Calculations on thermal ALD of RuAl on Al/Ru-terminated RuAl(110) from Ru(acac)2(CO)2, then AlH3(N(CH3)3) (doses: 10 Pa for 2 s then 100 Pa for 10 s, with 5 s purges, acac: acetylacetonate) with a mean-field microkinetic model on rev-vdW-DF2 (worse than guessing on published processes) (remark: this model missed its lab check; the model has no sink for the precursor's carbon, so any that stays limits growth; the cycles deposit an excess of the co-reactant's metal, off the film's composition, with solid C favoured; the co-reactant alone keeps depositing its own metal) yield a net growth per cycle (GPC) of Al at 300 °C of 1.2e+07 atoms/nm² and a net growth per cycle (GPC) of Ru at 300 °C of 0.51 atoms/nm².

With PBEsol ΔSCF on r2SCAN+rVV10 geometries, we obtain for a C atom (in CF2; bonded to 2 F, and to O and Si of the surface) of reacted CF2 (inserted into a surface Si-O bond) on SiO2 (amorphous, 4.1 surface F per nm²) (adsorption density 0.69 nm⁻²) (remark: its lab check passed, but had no case like this; one small patch, and a learned potential made the glass; the surface is metastable, as it has a lower form; other products may be lower) a C 1s BE (vs. E_vac of the adsorbate-free surface, one-point calibration to experiment) of 296.51 eV.

Calculations on the aqueous species MoO2(C2HO4)(C2H2O4)(C2O4)⁻ (distorted octahedral, singlet, ligand bound by 4 carboxyl O, protonated at carboxyl O ×3; ligand, in any protonation state: oxalate) with B3LYP-D4/C-PCM with no outer waters yield a shortest Mo–O bond distance to the ligand's carboxyl O of 1.993 Å, a longest Mo–O(carboxyl) bond length of 2.511 Å, a minimum Mo–oxo bond distance of 1.681 Å and a longest bond from Mo to an oxo ligand of 1.717 Å.

With PBEsol on HSE06 geometries, we obtain for a pair made of a C self-interstitial and a substitutional Be atom in diamond (carbon) (charge -1, spin 1/2, about C1 symmetry, nucleus: C with 3 C at 1.51 to 1.53 Å and 1 Be at 1.65 Å, 2.25 Å from the atom with the most spin) (remark: this charge is never the stable one) a ¹³C isotropic hyperfine parameter a_iso of 48.3 MHz, a dipolar part of the ¹³C hyperfine interaction, (A∥ − A_iso)/2 of 6.53 MHz and a ∫(ρ↑ − ρ↓) dV over the atom's Voronoi cell of 0.060 electrons.

With hybrid DFT (HSE06), we obtain for a pair made of H at an interstitial site and Hf replacing Al in rhombohedral perovskite lanthanum aluminate (ground-state configuration in each charge state) (remark: not checked against measurements) a (+/0) level relative to the valence band maximum of 1.93 eV.

Calculations on Ru replacing Si in zircon-type ZrSiO4 with hybrid DFT (HSE06) yield a minimum Ru–O interatomic distance in charge state +2 of 1.72 Å, a ruthenium displacement from the lattice site in the +2 charge state of 0.22 Å, a minimum Ru–O interatomic distance in charge state +1 of 1.76 Å, a ruthenium displacement from the lattice site in the +1 charge state of 0.02 Å, a minimum Ru–O interatomic distance in charge state 0 of 1.82 Å and a ruthenium displacement from the lattice site in the 0 charge state of 0.00 Å.

Calculations on an O atom (bonded to 1 In and 2 Ga; to 1 In, 2 Ga and 1 Zn without the defect; 2.75 Å from the defect) at interstitial H (charge +1; as a hydroxyl; nearest metals Ga at 2.3 Å, Ga at 2.6 Å, In at 2.8 Å, Zn at 2.9 Å and In at 3.0 Å) in amorphous InGaZnO4 generated with a cooling rate of 3 K/ps with LAK on r2SCAN geometries (remark: such values missed their lab check; a learned potential made the glass; includes a lasting rearrangement of the glass; the sign means little, as η is near 1) yield a ¹⁷O NMR quadrupolar coupling parameter C_Q of 4.19 MHz.

Calculations on the Langmuir–Hinshelwood step ZrCpCl3* + AlCl3* → ZrCpCl2* + AlCl4* on D0_23-type ZrAl3(110) with Al termination with RPBE//rev-vdW-DF2 (remark: this method puts whole depositions too far uphill) yield a reaction energy with each species adsorbed separately of -0.08 eV.

With PBEsol at r2SCAN's lattice, we obtain for a pair made of H at an interstitial site and Hf replacing Y in bixbyite yttrium oxide (charge 0, C1 symmetry, local vibrational mode: the 3rd highest of 3) a harmonic vibrational wavenumber of 919 cm^-1.

With hybrid DFT (HSE06), we obtain for interstitial O near the interface of SiO2 on 4H-SiC(11-20) (1.0 Å into the amorphous SiO2 from interface 2, bonded to 2 Si at charge +2, bonded to 2 Si at charge -2) (remark: one site in one model; a metastable level; its rebonding leaves an atom further out short of a bond; this method missed its lab check) a trap energy ET − EV for the -1/-2 transition, with EV of 4H-SiC of 1.82 eV, a thermodynamic charge-transition level ε(-1/-2) below the conduction-band minimum of 4H-SiC of 1.32 eV, a thermodynamic transition level ε(-1/-2) relative to the valence band maximum of amorphous SiO2 of 3.95 eV and a trap depth below the conduction band of amorphous SiO2, -1/-2 transition of 3.53 eV.

With DFT (r2SCAN), we obtain for a pair made of Hf replacing Al and Ge replacing Al in corundum (alumina) (charge -2, atom: Ge with 3 O at 2.04 Å and 1 Al at 2.46 Å, part of the defect) a net Bader charge on Ge in the ground state of 0.23 e.

With r2SCAN with HSE06 band edges, we obtain for Mg replacing Ga in ordered Ga0.25Al0.75P in P-43m (chemically ordered alloy, growth conditions giving the lowest formation energy, Δμ(Mg) = -1.25 eV, Δμ(Ga) = -0.86 eV with respect to elemental Mg and Ga) (remark: not checked against measurements) an E_form at the VBM (q = -1) of 1.79 eV and a defect formation enthalpy with the Fermi energy at midgap of 0.64 eV.

With DFT (r2SCAN), we obtain for an ordered alloy with indium at a site fraction x = 1/16 on the germanium sublattice of Ge (germanium) in Fd-3m (electrically neutral F-43m cell of Ge15In, shear loading along [11-2] on (111), fully relaxed apart from the imposed shear) a shear-induced dilatation at 1.4% shear strain of 0.0 %, a shear-induced dilatation at 3.5% shear strain of 0.0 %, a shear-induced dilatation at 7% shear strain of 0.0 %, a shear-induced dilatation at 10.5% shear strain of -0.2 %, a shear-induced dilatation at 14% shear strain of -0.3 % and a shear-induced dilatation at 17.5% shear strain of -0.4 %.

With optB86b-vdW on r2SCAN geometries, we obtain for Pd migration by the vacancy mechanism in NbN in P-6m2 (on N's site, paired with a vacancy of N) (remark: not checked against measurements; an upper bound; activation energies built on it missed their lab check) a migration barrier within the (001) plane of 3.02 eV, an Em (3D), upper bound of 4.29 eV and an energy of the highest solute–vacancy exchange transition state above the lowest-energy solute–vacancy pair of 1.05 eV.

With r2SCAN molecular dynamics, we obtain for a primary knock-on tungsten atom in WS2 (tungsten disulfide) (2H, 6-fold S-coordinated PKA, 150 atoms, T = 0 K, r2SCAN+rVV10 lattice constants, PKA direction [-1 0.73 0.27 -0.02] at 55° to a bond, impact parameter 0.8 Å on the W atom 3.1 Å ahead) a maximum kinetic energy of any atom other than the PKA at a recoil energy of 6.91 eV of 0.4 eV, a maximum kinetic energy of any atom other than the PKA at a recoil energy of 11.9 eV of 1.9 eV, a maximum kinetic energy of any atom other than the PKA at a recoil energy of 17.2 eV of 4.2 eV, a maximum kinetic energy of any atom other than the PKA at a recoil energy of 20.6 eV of 5.9 eV, a maximum kinetic energy of any atom other than the PKA at a recoil energy of 24.8 eV of 8.1 eV and a maximum kinetic energy of any atom other than the PKA at a recoil energy of 29.7 eV of 10.7 eV.

Calculations on Se replacing O in bixbyite indium oxide in Ia-3 (total spin moment of 1 μB in the +3 charge state and 0 μB in the +2 charge state, with a metastable structure in the +2 charge state) with DD-r2SCAN (remark: it has rearranged away from the named sites; one charge is never the lowest (negative U); such values missed their lab check) yield an emission FWHM at 0 K for electron capture in charge state +3 of 0.45 eV.

With r2SCAN+rVV10, we obtain for a supported Ti_4 cluster on bare GaN(10-10) (lowest-energy structure found, unreacted with the surface) (remark: this method missed its lab check; the intact adatom is only metastable; rests on an intact structure that is metastable against reacting with the surface; the program warned about an electronic state; the flat form isn't level) an Eb/n relative to isolated adatoms (positive = attractive) of 0.00 eV and an energy to remove one atom from the cluster as an isolated adatom of -0.31 eV.

Calculations on W replacing Al in AlSb (aluminum antimonide) (charge state +1, 2 unpaired electrons) with DFT (r2SCAN) yield an off-centre shift of tungsten relative to the lattice site of 0.01 Å.

With r2SCAN+rVV10, we obtain for a t-ZrO2 (101) slab in vacuum (P42/nmc, 6 cation layers) (hkl for a 3.6 × 3.6 × 5.2 Å cell, adsorbate-free, 2 Zr → Lu substitution + 1 O vacancy per 45 Å² cell, Lu in cation layer 2 (surface = 1)) (remark: not checked against measurements; the k-mesh can miss a band edge; 4f levels left out) an ionization energy of the surface near the dopants of 6.19 eV, an ionization energy I of the face farther from the dopants of 7.15 eV, a depth of the conduction band minimum below the vacuum level of the face near the dopants of 1.91 eV, an electron affinity (E_vac − EC), far face of 2.87 eV and a calculated band gap Eg (counting any surface states) of 4.3 eV.

With DFT (r2SCAN), we obtain for cubic SrTiO3:Y (Pm-3m) with Y_Sr on 3.7% of Sr sites, 6.2×10²⁰ cm⁻³ (neutral dopants on a regular lattice, r2SCAN cell of the dopant-free crystal) (remark: not checked against measurements; forms that distort the whole host were lower) a SOC correction to EF − EC in a rigid-band model of the pristine host at equal electron density of 0.009 eV.

Calculations on SiHI2 on δ-Ni2Si(100) in the b < a < c setting, Ni-terminated, precovered with CH2CHCH2 (2.9 nm⁻²) (in-plane cell area 1.05 nm²) with rev-vdW-DF2 (remark: the layer rearranges into a higher form than its reference, and a lower one may exist) yield a net atoms-in-molecules (AIM) charge of the adsorbate of -0.04 e, a Δφ on adsorption of 0.30 eV and a highest unscaled harmonic adsorbate frequency ω_max of 2201 cm^-1.

With DFT (r2SCAN), we obtain for zinc-doped AlAs (F-43m) with a dopant concentration of 3.4×10²⁰ atoms/cm³ (1.56% of the aluminum replaced) (neutral dopants on a regular lattice, r2SCAN cell of the dopant-free crystal) (remark: not checked against measurements) a mean stress-free linear lattice strain of -0.004 %, a linear lattice dilation per unit dopant density of -0.12 Å³ and a calculated lattice-strain component of ΔEg upon doping of 0.000 eV.

Calculations on a pair made of Ta replacing Hf and Ba replacing Hf in monoclinic hafnium oxide (charge 0, spin 1/2, about C1 symmetry, nucleus: O with 1 O at 2.04 Å and 4 Hf at 2.13 to 2.77 Å, with the most spin) with r2SCAN on HSE06 geometries (remark: this charge is never the stable one; in a test radical the isotropic part was over 25% off the all-electron value) yield an a_iso(¹⁷O) of -109 MHz and a uniaxial hyperfine constant b of the oxygen-17 nucleus (A∥ = a + 2b) of -83.8 MHz.

With DFT (r2SCAN), we obtain for H diffusion along the Σ5 (001) twist grain boundary in bcc Mo (remark: this method missed its lab check) an energy of H in the substitutional position above its ground-state configuration there of 1.43 eV and an energy penalty for interstitial occupancy by H relative to its most stable state there of 0.00 eV.